DFT results

crystal, space group, case, functional, remark, result, experiment
Ni6InSn, P-6m2, -, MACE-MPA-0 (machine-learned potential), -, shear modulus (Hill average) 63.14 GPa; Young's modulus (Hill average) 167.2 GPa; elastic constant C11 241.1 GPa; elastic constant C12 121.0 GPa; elastic constant C13 106.2 GPa; elastic constant C33 273.9 GPa, -
Ti2Re, P-3m1, -, r²SCAN, -, "density of states within about 0.2 eV of the Fermi level 0.905 states/eV per atom; mean Fermi velocity 3.133 10⁵ m/s; Drude plasma energy (mean over directions) 4.457 eV; Drude plasma energy (in the basal plane) 3.600 eV; Drude plasma energy (along c) 5.804 eV; resistivity times mean free path, ρλ (mean over directions) 10.25 10⁻¹⁶ Ω m²", -
ordered Ba0.5Sr0.5Te, R-3m, +1.5% uniaxial strain along [11-20], r²SCAN, -, lowest optical phonon at the zone centre (negative if imaginary) 76.99 cm⁻¹; mean electronic relative permittivity 5.326; long-wavelength refractive index (mean over directions) 2.308, -
ordered Mg2Si0.5Ge0.5O4, F-43m, -, HSE, -, theoretical band gap 5.94 eV, -
ZrPtNiGa, P-6m2, -, GGA-PBEsol, -, density of states within about 0.2 eV of the Fermi level 0.590 states/eV per atom; shear modulus (Hill average) 63.87 GPa; Young's modulus (Hill average) 171.3 GPa; elastic constant C11 267.6 GPa; elastic constant C12 152.5 GPa; elastic constant C13 118.9 GPa, -
V2SnWS8, Pmm2, -, PBEsol+SOC, -, "density of states within about 0.4 eV of the Fermi level 0.494 states/eV per atom; largest spin moment on one atom 0.942 μB; largest orbital moment on one atom, in size 0.006 μB", -
TiAl3-type Pd3In, I4/mmm, -, r²SCAN, -, "density of states within about 0.2 eV of the Fermi level 0.365 states/eV per atom; mean Fermi velocity 7.199 10⁵ m/s; Drude plasma energy (mean over directions) 5.891 eV; Drude plasma energy (in the basal plane) 5.596 eV; Drude plasma energy (along c) 6.442 eV; resistivity times mean free path, ρλ (mean over directions) 11.45 10⁻¹⁶ Ω m²", -
SrAu2Si2, I4/mmm, -, rSCAN, -, density of states within about 0.2 eV of the Fermi level 0.291 states/eV per atom, -
SrLaYF8, C2, -, r²SCAN, -, mean electronic relative permittivity 2.450; long-wavelength refractive index (mean over directions) 1.565, -
YScAl2N4, R3m, -2.4% biaxial strain in the (10-10) plane, PBEsol on HSE06 bands+SOC, -, "electron mobility at 300 K (mean over directions) 332.6 cm²/(V s); electron mobility at 300 K (in the strained plane, on average) 359.9 cm²/(V s); electron mobility at 300 K (normal to the strained plane) 278.0 cm²/(V s); hole mobility at 300 K (mean over directions) 275.7 cm²/(V s); hole mobility at 300 K (in the strained plane, on average) 317.6 cm²/(V s); hole mobility at 300 K (normal to the strained plane) 191.9 cm²/(V s)", -
Sr2PtPd3, R-3m, +1.6% biaxial strain in the (10-10) plane, LDA (VWN), -, density of states within about 0.2 eV of the Fermi level 0.567 states/eV per atom, -
B2 YAl, -, -, PET-OMAD-S (machine-learned potential), -, shear modulus (Hill average) 36.26 GPa; Young's modulus (Hill average) 90.69 GPa; elastic constant C11 80.51 GPa; elastic constant C12 50.60 GPa; elastic constant C44 64.64 GPa; Poisson's ratio (Hill average) 0.251, -
K2Rb2SeTe, R3m, -, r2SCAN+D3(BJ), -, formation energy -1.24 eV/atom, -
Al2PNbO8, Cmmm, -, GGA-PBEsol, -, formation energy -2.58 eV/atom, -
ordered Mg0.75Zn0.25Se, R-3m, -, GGA-PBEsol, -, formation energy -1.04 eV/atom, -
ordered Mg0.6Zn0.4Te, I-4m2, +2.25% uniaxial strain along [001], HSE, -, theoretical smallest direct gap 2.594 eV, -
Ba2PdPtTe2, Pc, -, GGA-PBEsol, -, highest zone-centre vibration of the computed cell 173.5 cm⁻¹; energy of mixing from BaPdTe and BaPtTe in the I41md structure 0.694 meV/atom, -
Na4H2O2BrCl, Pm, "-3% uniaxial strain along [010], other dimensions held", r²SCAN, without LO-TO splitting, highest zone-center phonon 3766 cm-1, -
Cu6Ag2Ge, Imm2, -, SevenNet-0 (machine-learned potential), -, bulk modulus 113 GPa, -
bcc sulphur hexafluoride, Im-3m, at 2 GPa, HSE06+D3, -, density 2.821 g/cm³; mean distance to the nearest neighbour 1.559 Å; shortest distance from S to its first shell of neighbours 1.559 Å; longest distance from S to its first shell of neighbours 1.559 Å, SF6 (phase not stated) at ambient pressure: density = 2.51 g/cm³ (solid)
Nb4Rh4Sn3Sb, P-43m, +0.5% biaxial strain in the (111) plane, HSE, -, volume 19.4 Å³/atom, -
RbLiZnS2, C2/c, +1.5% biaxial strain in the (100) plane, r²SCAN, -, lowest optical phonon at the zone centre (negative if imaginary) 39.84 cm⁻¹; mean electronic relative permittivity 4.001; long-wavelength refractive index (mean over directions) 2.000, -
TaHf4VC3, P3m1, on the lattice of TaNb4VC3, HSE, -, theoretical band gap 0.00 eV, -
magnesium metavanadate, C2/m, "+1.6% biaxial strain in the (001) plane, other dimensions held", r²SCAN, doubtful: this method may have relaxed the cell to another structure than the given one, lowest optical phonon at the zone centre (negative if imaginary) 89.10 cm⁻¹; mean electronic relative permittivity 3.813, -
ordered Ga0.625Al0.375Sb0.5As0.5, Amm2, -, HSE, -, density 4.868 g/cm³; mean distance to the nearest neighbour 2.533 Å; lattice constant a 4.184 Å; lattice constant b 16.74 Å; lattice constant c 11.85 Å; mean distance from Sb to its 4 nearest neighbours 2.625 Å, -
Cd4Zn3S6Se, R3m, at 3 GPa, Stillinger-Weber (force field), without LO-TO splitting, highest zone-center phonon 469 cm-1, -
β-TiCu3, -, -2% uniaxial strain along [010], r²SCAN, -, longest distance from Ti to its first shell of neighbours 2.640 Å; mean transverse strain 0.703 %, -
Ba2MgSeO6, Fm-3m, -, r²SCAN, -, shear modulus (Hill average) 81.05 GPa; Young's modulus (Hill average) 201.8 GPa; elastic constant C11 199.4 GPa; elastic constant C12 98.16 GPa; elastic constant C44 111.1 GPa; Poisson's ratio (Hill average) 0.245, -
Y2AgAuTe, P-6m2, at 1.5 GPa, MACE-MPA-0 (machine-learned potential), without LO-TO splitting, highest zone-center phonon 188 cm-1, -
Ti3Mo2, R-3m, -, GGA-PBEsol, -, lowest optical phonon at the zone centre (negative if imaginary) 152.6 cm⁻¹, -
MgGa2GeN4, I-4, -, HLE17, -, electron effective mass 0.21 m_e, -
Fe2CuAl3, P4/mmm, -, HSE, "doubtful: a missing or small moment may come from starting with too little spin, or none", largest spin moment on one atom 0.002 μB, -